{"compound": "gas-phase electron-impact dissociative ionization TeI + e⁻ → Te⁺ + I + 2e⁻", "method": "PBE0-D3(BJ)//ωB97X-D3(BJ)", "remark": "not checked against measurements", "thermochemical threshold at 0 K [eV]": 10.92}
{"compound": "gas-phase electron-impact dissociative ionization e + CH3I → CH3⁺ + I + 2e", "method": "r2SCAN-D4//ωB97X-D3(BJ)", "thermochemical threshold at 0 K [eV]": 12.37}
{"compound": "gas-phase ion-pair formation e⁻ + SeCl(SMe) → SeCl⁻ + SMe⁺ + e⁻", "method": "r2SCAN-D4//ωB97X-D3(BJ)", "remark": "not checked against measurements", "thermochemical threshold at 0 K [eV]": 9.20}
{"compound": "dissociation of an isolated CrO2Cl molecule into CrO2 and Cl⁻ upon capture of a free electron", "method": "PBE0-D3(BJ)//ωB97X-D3(BJ)", "remark": "not checked against measurements; the double hybrid and the other functionals disagree", "thermochemical threshold at 0 K [eV]": 0.01}
{"compound": "dissociative (e,2e) reaction of gas-phase CF3CO leading to atomic O and rearranged CF3C⁺", "system": "parent molecule: trifluoroacetyl radical", "method": "PBE0-D3(BJ)//ωB97X-D3(BJ)", "remark": "not checked against measurements", "thermochemical threshold at 0 K [eV]": 16.46}
{"compound": "gas-phase dissociative electron attachment e⁻ + Si(NH2)(NMe2)3 → Si(NH2)(NMe2)2 + NMe2⁻", "method": "ωB97M-V//ωB97X-D3(BJ)", "remark": "not checked against measurements", "thermochemical threshold at 0 K [eV]": 3.85}
{"compound": "gas-phase ion-pair formation e⁻ + SiMe2(iPr) → SiMe2⁻ + iPr⁺ + e⁻", "method": "CCSD(T)//ωB97X-D3(BJ)", "remark": "not checked against measurements", "thermochemical threshold at 0 K [eV]": 9.33}
{"compound": "gas-phase dissociative electron attachment e⁻ + GaMe(SMe) → Ga(SMe) + CH3⁻", "method": "r2SCAN-D4//ωB97X-D3(BJ)", "remark": "not checked against measurements", "thermochemical threshold at 0 K [eV]": 1.34}